First-principles data

Calculations on n-type conduction in Ge$_2$SeTe (Pm, No. 6) with r²SCAN + spin-orbit coupling (remark: The undoped crystal's own electrons and holes change the coefficient by 10 μV/K or more up to 10¹⁸ per cm³ at 300 K, up to 10¹⁹ at 600 K and up to 10²⁰ at 900 K, and the second set's often at heavier doping and lower temperature too. Those values, of which some even have their sign reversed, hang on the gap, and on giving electrons and holes the same relaxation time. r2SCAN usually makes a gap too narrow. HSE06 gives these bands a gap of 0.11 eV) yield a highest power factor over relaxation time (with a coefficient of at least 100 microvolt per K, 300 K) of 6.4 ×10¹⁰ W/(m K² s) and a highest power factor over relaxation time (with a coefficient of at least 100 microvolt per K, 600 K) of 19 ×10¹⁰ W/(m K² s).
With HSE06 + spin-orbit coupling, we obtain for n-type conduction in Heusler Pd$_2$SbY a highest power factor over relaxation time (300 K) of 1.2 ×10¹⁰ W/(m K² s), a highest power factor over relaxation time (600 K) of 4.3 ×10¹⁰ W/(m K² s) and a highest power factor over relaxation time (900 K) of 8.1 ×10¹⁰ W/(m K² s).
Calculations on holes in Ba2SnSbAs (P21/m) with r²SCAN + spin-orbit coupling (remark: The undoped crystal's own electrons and holes change the coefficient by 10 μV/K or more up to 10¹⁹ per cm³ at 300 K, up to 10²⁰ at 600 K and up to 10²⁰ at 900 K, and the second set's often at heavier doping and lower temperature too. Those values, of which some even have their sign reversed, hang on the gap, and on giving electrons and holes the same relaxation time. r2SCAN usually makes a gap too narrow. HSE06 gives these bands a gap of 0.28 eV) yield a highest power factor over relaxation time (300 K) of 3.6 ×10¹⁰ W/(m K² s), a highest power factor over relaxation time (600 K) of 8.2 ×10¹⁰ W/(m K² s) and a highest power factor over relaxation time (900 K) of 11 ×10¹⁰ W/(m K² s).
With HSE06 + spin-orbit coupling, we obtain for n-type conduction in tetragonal AgInSe$_2$ a highest power factor over relaxation time (300 K) of 1.2 ×10¹⁰ W/(m K² s), a highest power factor over relaxation time (600 K) of 3.3 ×10¹⁰ W/(m K² s) and a highest power factor over relaxation time (900 K) of 6.0 ×10¹⁰ W/(m K² s).